First-principles data

NaSrTa2O6 (space group Cmmm) | HSE06 | near-Fermi-level density of states (DOS, window half-width ≈ 0.4 eV) 0.154 states/eV per atom
TaWSe3Te (space group P3m1), Sb substituting for Ta (next to 3 Se and 3 Te), 1 in 8 | HSE03 (remark: doubtful: the cells may differ in a second way, such as a distortion that only some of them made, so their differences needn't come from the stated change) | near-Fermi-level density of states (DOS, window half-width ≈ 0.4 eV) 0.269 states/eV per atom
Ba6O5F (space group C2/m), point defect N_O (site 3 of 3), 1 in 15 | r²SCAN | near-Fermi-level density of states (DOS, window half-width ≈ 0.4 eV) 0.153 states/eV per atom
TaPd (space group P4/nmm), point defect Y_Pd, 1 in 16 | PBEsol | near-Fermi-level density of states (DOS, window half-width ≈ 0.4 eV) 0.705 states/eV per atom
In2Al2P3Sb (space group R3m), point defect Sn_Sb, 1 in 4 | r²SCAN | near-Fermi-level density of states (DOS, window half-width ≈ 0.4 eV) 0.079 states/eV per atom
Sc3Rh (space group Pnma), point defect Ti_Sc (12-fold site), 1 in 24 | SOGGA | near-Fermi-level density of states (DOS, window half-width ≈ 0.4 eV) 1.036 states/eV per atom
CoNi5S8 (space group I-4m2), neutral point defect S_i, 28-atom cell | HSEsol | near-Fermi-level density of states (DOS, window half-width ≈ 0.4 eV) 0.358 states/eV per atom
ScRu6P4 (space group P-6m2) | rMS-RPBEl | near-Fermi-level density of states (DOS, window half-width ≈ 0.4 eV) 0.442 states/eV per atom